Simulation summary

rev-vdW-DF2 predicts that an ordered monolayer of the thiol C6H6S (R-SH → RS* + H*, R = phenyl, H* on a surface anion) on uncoated hexagonal La2O3 (0001) (4.99 molecules per nm², 2 per cell) (remark: includes a rearrangement of the surface) has an average number of bonds formed with the substrate of 4 per molecule, an avg. bond length, adsorbate S to substrate La of 3.06 Å and an avg. bond length, adsorbate C to substrate La of 3.25 Å.
PBE0-D3(BJ)/SMD//B3LYP-D4 with 12 explicit outer waters gives the substitution step from [WO2(C2H3O2)(OH)(H2O)2] + C2H4O2 to [WO2(C2H4O2)2(OH)2] + H2O in water (ligand, in any protonation state: acetate) (remark: not checked against measurements, and ωB97M-V/SMD's mean absolute error on binding constants is 2.5 log units) a base-10 logarithm of the equilibrium constant at 25 °C of -3.8.
HSE06 gives Zn_Ga-Zn_Ga in zinc-blende gallium monophosphide (charge -1, spin 1/2, about C2v symmetry, nucleus: P with 4 Ga at 2.35 to 2.37 Å, 3.84 Å from the atom with the most spin, mean of 4 alike) (remark: probably depends on the cell's size; the isotropic part lacks core polarization) an isotropic component of the phosphorus-31 hyperfine tensor of 5.06 MHz and an anisotropic part of the ³¹P hyperfine tensor, (A∥ − a_iso)/2 of 8.21 MHz.
PBEsol predicts that the band of the O-H stretch of weakly hydrogen-bonded OH bonded to Hf and Si (one mode per cell) at the reacting site after the step Ge-O-H* + Hf(NMe2)4 → Ge-O-Hf(NMe2)3* + HNMe2 (earlier: GeCl4 binds at O-H and loses Cl as HCl, then H2O replaces the grafted group's Cl with OH, releasing HCl (three times)) on α-cristobalite SiO2(101) surface with 4.9 single silanol groups per nm² (1.6 nm² cell) (remark: the product may have lower forms) has a d_avg of the bonds involved in the stretching mode of 0.983 Å.
PBEsol on rescaled r2SCAN geometries predicts that a free-standing (110) nanofilm (thickness 3.11 nm) of CuAl2 (copper dialuminide) (space group I4/mcm, No. 140) (29 atomic layers, both faces Al-terminated and cut 1.35 Å above the next Al layer, with 4.9 F atoms/nm² adsorbed in an ordered layer on the top face, 300 K, current along [1-1-1]) (remark: not checked against measurements) has a ballistic electrical conductance per unit width with a rigid -0.2 eV shift of the Fermi level of 26.7 G₀/nm, a ballistic electrical conductance per unit width with a rigid -0.1 eV shift of the Fermi level of 27.6 G₀/nm, a ballistic electrical conductance per unit width with a rigid +0.1 eV shift of the Fermi level of 28.4 G₀/nm and a ballistic electrical conductance per unit width with a rigid +0.2 eV shift of the Fermi level of 26.9 G₀/nm.
HSE06 gives the point defect Ag_i in AlSb (aluminium antimonide) (space group F-43m, No. 216) a nearest-neighbour Ag–Al distance, charge state +1 of 2.74 Å.
optB88-vdW//rev-vdW-DF2 predicts that the reaction CoCp(CO)2* → Co(CO)2* + (Cp)* on Co/Si-terminated CoSi(100) precovered with 14.1 Si per nm² (1.56 nm² cell) (remark: the same calculation in rev-vdW-DF2 missed its lab check on clean surfaces' barriers; the surface itself rearranges; the barrier may be too high, as the path starts above the reactants' lowest state; DFT didn't follow the whole path) has a forward barrier E_a,fwd, referenced to the adsorbed reactant of 0.51 eV.
r2SCAN on HSE06 geometries gives the point defect Li_Ga in monoclinic gallia (charge +1, spin 3/2, on the Ga site with 4 O at a mean 1.84 Å, about Cs symmetry, nucleus: Ga with 6 O at 1.93 to 2.06 Å, 4.39 Å from the atom with the most spin, mean of 2 alike) (remark: the ground state is unsure; the isotropic part lacks core polarization; in a test radical the isotropic part was over 25% off the all-electron value) an isotropic hyperfine parameter a(⁶⁹Ga) of -20.0 MHz and an axial hyperfine coupling constant b of ⁶⁹Ga (with A∥ = a + 2b) of -0.23 MHz.